Calculated properties

Crystal & Space group & Case & Theory & Result \\
\hline
Mo2GaB & P63/mmc & - & r²SCAN & crystallographic density Dx 8.36 g/cm³; atomization energy per atom 5.33 eV atom⁻¹; DOS(EF) 0.483 per eV per atom \\
In2BeSiN4 & I-4, tetragonal & - & r²SCAN & E_form -0.7 eV atom⁻¹ \\
TaTiHoO6 & P21/c, monoclinic & - & r²SCAN & shear modulus 85 GPa; modulus of elasticity 220 GPa \\
GaFeZnO4 & Imma, orthorhombic & - & r²SCAN & shear modulus 78 GPa; modulus of elasticity 206 GPa \\
CuHfSiAs(111) slab & P4/nmm, tetragonal & - & r²SCAN & vacuum work function 4.4 eV \\
LiInSe2 & Pna21 & (010) surface & r2SCAN+rVV10 & electron affinity at the semilocal level 4.17 eV; ionization potential (semilocal DFT) 6.34 eV \\
V3NiO8 & P1, triclinic & neutral Ni vacancy defect, Ni-rich & r2SCAN+U & defect formation enthalpy ΔHf 2.9 eV \\
Ga3Ba3SbSi2O14 & P321, trigonal & - & r²SCAN & net magnetic moment μ 0.0 μB per atom \\